| crystal | symmetry | method | E_surf [J/m²] |
|---|---|---|---|
| Mg13In3 (101) | Amm2 | r²SCAN | 0.63 |
| HgZnSn2Sb4 (121) | I-4 | RPBE | 0.24 |
| MnFe5Al6 (100) | Cmmm | r²SCAN | 1.91 |
| TbY2Pd (110) | Pnma | r²SCAN | 1.13 |